DFT results

formula & system & functional & Zn-O distance (forming bond) [Å] & Zn-O Mayer bond order (forming bond) \\
\hline
transition state of the gas-phase ligand exchange Rh(hfac)(CO)2 + Zn(C2H5)2 → Rh(C2H5)(CO)2 + Zn(C2H5)(hfac) & singlet path; hfac: hexafluoroacetylacetonate & ωB97X-D3(BJ) & 3.31 & 0.00 \\